formula  symmetry  case  method  harmonic average of the effective mass of holes over crystal directions [m0]
ordered Ge0.1Si0.9  No. 119  -1.6% uniaxial strain along [100]  DFT-PBE  0.209